Al in Fm-3m, cleavage through a sheet of Co on Al sites in the (111) plane, 3.63 Co per nm² or 1 per 4 primitive cells of the plane, neutral cell, cut between atomic planes 2.30 Å apart by r2SCAN+rVV10 on r2SCAN geometries (remark: not checked against measurements) => change in unrelaxed cleavage energy per Co atom with respect to the pristine crystal 0.49 eV, critical stress σc for rigid cleavage, estimated at the r²SCAN peak-stress opening 16.4 GPa, relative change in peak traction compared with the pure crystal, estimated at the r2SCAN peak opening 16.9 %